Calculated properties

When ordered Li₂Si₁.₅Ge₀.₅O₅ (space group P1, triclinic) is calculated with LAK (remark: doubtful: it includes the strain energy of another functional's geometry), the alloy formation enthalpy from the Ccc2 parent compounds Li₂Si₂O₅ and Li₂Ge₂O₅ is 4.442 meV atom⁻¹.
We ran SevenNet-0+D3(BJ) (machine-learned potential) on ordered Li₂Si₀.₅Ge₁.₅O₅ (space group P1, triclinic) and found that its alloy formation enthalpy from the Ccc2 parent compounds Li₂Si₂O₅ and Li₂Ge₂O₅ is 3.011 meV atom⁻¹.